{"compound": "AgNaCl2", "space_group": "P-3m1", "method": "DFT (r2SCAN)", "electron effective mass [mₑ]": 0.44}
{"compound": "ordered Sn1.5Ge1.5N4", "space_group": "R3", "method": "DFT (PBEsol)", "electron effective mass [mₑ]": 0.13}
{"compound": "Bi3SbSe3Te3", "space_group": "R3m", "method": "r2SCAN+D4", "electron effective mass [mₑ]": 0.19}
{"compound": "Zn4Mg2Se3Te3", "space_group": "P3m1", "method": "RPBE+D3", "electron effective mass [mₑ]": 0.15}